Calculated properties

ordered CdS0.25Se0.5Te0.25 (Amm2), point defect P_S, sublattice concentration 1/4; DFT (PBEsol); calculated largest spacing between adjacent energy levels near the Fermi level 0.314 eV; calculated energy gap between occupied and unoccupied states 0.000 eV
ordered LaAs0.5Sb0.5 (R-3m), point defect Se_As, sublattice concentration 1/7; MACE-MPA-0 (machine-learned potential); substitution energy -1.28 eV